Simulation summary

- MgAgSn(110) slab [I4/mmm], 6.8 Å film: DFT (PBEsol) work function 4.11 eV
- SrPdF6 [R-3m]: r2SCAN+rVV10 calculated smallest direct gap 2.561 eV
- La2Fe3(10-10) slab [P-3m1], 7.0 Å film: r2SCAN meta-GGA net magnetic moment 1.12 μB per atom
- CuGeO3(010) slab [P21/c], 13.5 Å film: DFT (PBEsol) work function 6.45 eV
- Y2IrGe, slab cut parallel to the (010) plane, about 8 Å thick (on the ordered crystal's own axes), with Co for the outermost Ir: DFT (PBEsol) calculated band gap 0.00 eV
- SnSi3C2Ge2 [P3m1]: rMS-RPBEl density of states within about 0.4 eV of the Fermi level 0.105 states/eV per atom
- InAl2NAs2(11-20) slab [P3m1], 3.9 Å film: N12-SX calculated band gap 2.47 eV
- Ni5Ge [Cmme]: r2SCAN meta-GGA lattice constant a 4.989 Å, lattice constant b 6.927 Å, lattice constant c 7.545 Å, density 9.325 g/cm³, mean distance to the nearest neighbour 2.468 Å, shortest distance between two atoms 2.462 Å
- Rb2In2As2O [C2/m]: DFT (PBEsol) volume 27.1 Å³ per atom
- LaTaO4 [I41/a], (001) surface, 11.5 Å film: r2SCAN meta-GGA calculated band gap 4.77 eV
- CuAg3Cd2Ge2S4Se4 [C2]: PBEsol+D3 (remark: doubtful: it includes the strain energy of another functional's geometry) energy of mixing from Cu2CdGeS2Se2 and Ag2CdGeS2Se2 in the Fmm2 structure 0.112 meV/atom
- NiGaO3, slab cut parallel to the (001) plane, about 9 Å thick ({0001} on the underlying hexagonal axes), with In for the outermost Ga: SCAN+rVV10 ionization potential 4.46 eV